Computed values

| Compound | Symmetry | Case | Theory | Result |
|---|---|---|---|---|
| LaLuO3 | P63/mmc | - | GGA-PBEsol | lowest zone-center optical phonon frequency (negative if imaginary) 57.81 cm⁻¹; mean electronic dielectric constant ε<sub>∞</sub> 4.279; isotropically averaged refractive index n(λ → ∞) 2.068; n<sub>e</sub> − n<sub>o</sub> -0.036 |
| PbGeSi | P3m1 | - | MACE-MPA-0 (machine-learned potential) | lowest zone-center optical phonon frequency (negative if imaginary) 18.66 cm⁻¹ |
| Sn<sub>2</sub>GeSe<sub>6</sub> | - | sheet, +3% biaxial strain in its plane | GGA-PBE | lowest zone-center optical phonon frequency (negative if imaginary) 57.68 cm⁻¹ |
| Y<sub>2</sub>BiO<sub>2</sub> | I4/mmm | +1.5% biaxial strain in the (001) plane, other dimensions held | GGA-PBEsol | lowest zone-center optical phonon frequency (negative if imaginary) 55.38 cm⁻¹ |